At the r2SCAN+rVV10 level, a top Al atom (originally bonded to 2 O and 2 F) carrying 2 CO on amorphous-phase Al2O3, θ(F) = 7.2 nm⁻² (cell area 1.11 nm²) (remark: a state may be metastable; one patch of a glass that a learned potential made; the surface is metastable, as it has a lower form) shows a Bader charge of the Al atom of 2.60 e, a Σq_Bader over the ligands of -0.03 e, an outward displacement of the Al atom of 0.10 angstrom, a shortest surface bond of the Al atom of 1.74 angstrom and a number of bonds still linking the Al atom to the surface of 4.